PBE+D3(BJ) predicts that Ga3 In1 S1 Se3 (P3m1, no. 156) (at 3 GPa) has a change in volume of -7.433 %. DFT (LDA) gives Ba2 Bi1 O6 Ta1 (P4/mmm, no. 123) (at 8 GPa) a change in volume of -5.137 %. rev-vdW-DF2 gives S3 Sn1 Sr1 (R3m, no. 160) (at 3 GPa) a change in volume of -4.902 %. DFT-r2SCAN predicts that NbWAl6 (P4/mmm) (at 4 GPa) has a change in volume of -2.559 %. PBE+D3(BJ) gives Ta2Mo2O11 (R-3m) (at 2 GPa) a change in volume of -5.104 %. PBE+D3(BJ) gives As2 Cl2 V1 W1 (P-6m2, no. 187) (at 2 GPa) a change in volume of -3.027 %. DFT-r2SCAN predicts that Ge1 S2 Sn4 Te3 (I4mm, no. 107) (at 1.5 GPa) has a change in volume of -3.800 %. DFT-PBEsol predicts that C1 Ge4 Si4 Sn1 (R3m, no. 160) (at 1 GPa) has a change in volume of -1.219 %.